{"formula": "amorphous Ti–Nb–Ge–O (14.6 at.% Ti, 9.5 at.% Nb, 7.6 at.% Ge and 68.3 at.% O)", "xc": "r²SCAN", "remark": "a learned potential made the glass", "static relative permittivity ε_r": 17.8}
{"formula": "amorphous Ta–Ti–Hf–O (22.2 at.% Ta, 4.1 at.% Ti, 3.3 at.% Hf and 70.4 at.% O)", "xc": "r²SCAN", "remark": "a learned potential made the glass", "static relative permittivity ε_r": 20.8}
{"formula": "amorphous Al–Y–Hf–O–N (17.6 at.% Al, 13.4 at.% Y, 10.9 at.% Hf, 37.8 at.% O and 20.3 at.% N)", "xc": "r²SCAN", "remark": "a learned potential made the glass", "static relative permittivity ε_r": 15.6}
{"formula": "amorphous Sn57In20Ga14Al9 oxide", "xc": "r²SCAN", "remark": "a learned potential made the glass", "static relative permittivity ε_r": 14.1}
{"formula": "amorphous GeSbSe (atomic ratio Ge:Sb:Se = 18:21:61)", "xc": "r²SCAN", "remark": "a learned potential made the glass", "static relative permittivity ε_r": 16.4}
{"formula": "amorphous Al–Hf–O–N (38.4 at.% Al, 2.9 at.% Hf, 49.3 at.% O and 9.4 at.% N)", "xc": "r²SCAN", "remark": "a learned potential made the glass", "static relative permittivity ε_r": 9.91}
{"formula": "amorphous Al–Hf–Lu–Ti–O (12.9 at.% Al, 8.5 at.% Hf, 8.5 at.% Lu, 7 at.% Ti and 63.1 at.% O)", "xc": "r²SCAN", "remark": "a learned potential made the glass", "static relative permittivity ε_r": 15.1}
{"formula": "amorphous Zr–Sr–Al–O (24.1 at.% Zr, 6.6 at.% Sr, 5.8 at.% Al and 63.5 at.% O)", "xc": "r²SCAN", "remark": "a learned potential made the glass", "static relative permittivity ε_r": 18.2}
{"formula": "amorphous Hf–Si–Mg–O (19.5 at.% Hf, 12 at.% Si, 2.7 at.% Mg and 65.8 at.% O)", "xc": "r²SCAN", "remark": "a learned potential made the glass", "static relative permittivity ε_r": 11.0}
{"formula": "amorphous Si–Na–Ti–O (24.5 at.% Si, 12.2 at.% Na, 2.8 at.% Ti and 60.6 at.% O)", "xc": "r²SCAN", "remark": "a learned potential made the glass", "static relative permittivity ε_r": 5.90}
{"formula": "amorphous Si–Zr–Ca–O (21.8 at.% Si, 7.7 at.% Zr, 5.6 at.% Ca and 64.8 at.% O)", "xc": "r²SCAN", "remark": "a learned potential made the glass", "static relative permittivity ε_r": 7.24}
{"formula": "amorphous In87Zn13 oxide", "xc": "r²SCAN", "remark": "a learned potential made the glass", "static relative permittivity ε_r": 15.9}
{"formula": "amorphous Ti–Zr–O (20.3 at.% Ti, 13 at.% Zr and 66.7 at.% O)", "xc": "r²SCAN", "remark": "a learned potential made the glass", "static relative permittivity ε_r": 28.9}
{"formula": "amorphous Al–La–Mg–O–N (31.5 at.% Al, 9.1 at.% La, 5 at.% Mg, 31 at.% O and 23.4 at.% N)", "xc": "r²SCAN", "remark": "a learned potential made the glass", "static relative permittivity ε_r": 14.1}
{"formula": "amorphous Si68H20N12 at 2.341 g/cm³", "xc": "r²SCAN", "remark": "a learned potential made the glass", "static relative permittivity ε_r": 15.6}
{"formula": "amorphous Al–Si–Ba–Sr–O (26.9 at.% Al, 6.4 at.% Si, 4.8 at.% Ba, 2 at.% Sr and 59.9 at.% O)", "xc": "r²SCAN", "remark": "a learned potential made the glass", "static relative permittivity ε_r": 8.85}